First-principles data

Task: estimate the PBEsol result for SrVO2Se [P4/mmm].
Answer: DOS within ~0.2 eV of EF 0.447 states/eV per atom

Q: What does LDA give for Pb4C3Ge [Cm]?
A: The DOS within ~0.2 eV of EF is 0.359 states/eV per atom.

Q: What does PBE give for Ag5CuSn2 [Pmm2] (+1.5% axial strain along [100] at fixed cross-section)?
A: The DOS within ~0.2 eV of EF is 0.290 states/eV per atom, the strain energy per atom is 1.450 meV per atom and the σ_uniaxial (tensile > 0) is 1.711 GPa.

Q: What does RPBE give for hcp Pd [P63/mmc]?
A: The DOS within ~0.2 eV of EF is 2.505 states/eV per atom and the average Fermi velocity is 2.177 10⁵ m/s.

Task: estimate the PBEsol result for tetragonal WSi2 [I4/mmm] (-2% uniaxial strain along [001]).
Answer: DOS within ~0.2 eV of EF 0.079 states/eV per atom, strain energy per atom 9.396 meV per atom and σ_uniaxial (tensile > 0) -11.41 GPa

Q: What does WC give for Mg2AgCd [Fm-3m] (at p = 2 GPa)?
A: The DOS within ~0.2 eV of EF is 0.258 states/eV per atom and the average Fermi velocity is 13.22 10⁵ m/s.

Q: What does LDA give for InSbTe3 [R3m] (remark: doubtful)?
A: The DOS within ~0.2 eV of EF is 0.196 states/eV per atom.

Task: estimate the PBEsol result for an atomically thin sheet of TiTaS2Te2.
Answer: DOS within ~0.2 eV of EF 0.590 states/eV per atom

Q: What does r²SCAN give for B27-titanium monoboride?
A: The DOS within ~0.2 eV of EF is 0.451 states/eV per atom.

Task: estimate the PBE+D3(BJ) result for Cu2ZnSnO4 [P4mm] (at p = 4.5 GPa) (remark: doubtful: it relaxed to a cell whose proportions differ from the given one's by over 8%).
Answer: DOS within ~0.2 eV of EF 0.312 states/eV per atom

Q: What does PBEsol give for Hf2ZrNiSi4 [Pm] (uniaxial strain ε = +2% along [010])?
A: The DOS within ~0.2 eV of EF is 0.499 states/eV per atom, the strain energy per atom is 2.299 meV per atom and the σ_uniaxial (tensile > 0) is 2.002 GPa.

Task: estimate the PBE result for Sc3PbC [Pm-3m].
Answer: DOS within ~0.2 eV of EF 0.526 states/eV per atom, G_VRH 77.39 GPa, E_Hill 183.7 GPa, elastic tensor component C11 211.1 GPa, elastic tensor component C12 40.94 GPa and elastic tensor component C44 72.64 GPa

Q: What does PBEsol give for ZrTiSiGe [Pm] (at p = 6 GPa)?
A: The DOS within ~0.2 eV of EF is 0.257 states/eV per atom.

Task: estimate the PBEsol result for TiH2 (titanium hydride) [Fm-3m] (lattice parameters set to ZrH2 values).
Answer: DOS within ~0.2 eV of EF 0.734 states/eV per atom, average Fermi velocity 1.642 10⁵ m/s, elastic tensor component C11 54.19 GPa, elastic tensor component C12 41.69 GPa and elastic tensor component C44 -9.53 GPa

Task: estimate the PBE result for KFeSSe [Cc] (remark: not the ground state).
Answer: DOS within ~0.2 eV of EF 0.502 states/eV per atom, degree of spin polarisation around EF 47.23 % and maximum atom-resolved spin moment 2.202 μB

Q: What does r²SCAN give for an atomically thin sheet of SrSbSe2Br?
A: The DOS within ~0.2 eV of EF is 0.355 states/eV per atom.